Simulation summary

r2SCAN meta-GGA predicts that a (110)-oriented surface of cubic Fe2CoGe (space group F-43m) (6.0 Å thick) has a work function of 4.62 eV.

MS0 gives the (11-20) surface of NaHgF3 (space group R3c) (11.7 Å film) (remark: doubtful: it includes the strain energy of another functional's geometry) a surface energy of 0.31 J/m2.

HSE06 hybrid DFT predicts that bismuth at the antimony position (Bi(Sb)) in cubic La3Au3Sb4 (space group I-43d) (site fraction 1/16) has a lattice constant a of 10.18 Å, a mean distance from the doped site to its 3 nearest neighbours of 2.917 Å and a change in volume per atom of 0.341 %.

DFT (PBEsol) gives a (001)-oriented surface of tetragonal PdNi4Cu4 (space group I4/mmm) (7.1 Å thick) a magnetic moment of 0.23 μB/atom.

DFT-LDA gives cubic Co4AgSe8 (space group F-43m) a density of states within about 0.4 eV of the Fermi level of 0.653 states/eV per atom.

MACE-MPA-0+D3(BJ) (machine-learned potential) predicts that rhombohedral SrTl2O2 (space group R-3m) has a volume of 22.2 Å³/atom.

SOGGA11 gives aluminum at the indium position (Al(In)) (site 1 of 3) in tetragonal Rh4NiIn5 (space group P4/mmm) (site fraction 1/20) (remark: doubtful: it includes the strain energy of another functional's geometry) a substitution energy of -0.96 eV.

HSE06 hybrid DFT predicts that bismuth at the silicon position (Bi(Si)) (site 2 of 5) in orthorhombic Si4C (space group Imm2) (site fraction 1/40) has a substitution energy of 3.43 eV.